Calculated properties

Crystal, Case, Method, Magnetisation integrated within the SiH2 group's atomic spheres at t = 8.41 fs [Bohr magnetons], Magnetisation integrated within the SiH2 group's atomic spheres at t = 18.07 fs [Bohr magnetons], Magnetisation integrated within the SiH2 group's atomic spheres at t = 29.02 fs [Bohr magnetons], Magnetisation integrated within the SiH2 group's atomic spheres at t = 45.3 fs [Bohr magnetons], Magnetisation integrated within the SiH2 group's atomic spheres at t = 73.9 fs [Bohr magnetons], Magnetisation integrated within the SiH2 group's atomic spheres at t = 124.5 fs [Bohr magnetons]
initially clean Si(100)-p(2×2) (asymmetric dimers) with 10.2 H/nm² added, "recoil ejection of SiH2 from the surface, one run with SiH2 recoiling as a unit at an initial 6.548 eV along the outward normal, bound to the surface by 2 Si–Si bonds, its Si starting 1.27 Å below the uppermost atom, 1.18 nm² supercell at 0 K", r2SCAN molecular dynamics, 0.00, 0.00, 0.00, 0.32, 0.51, 0.64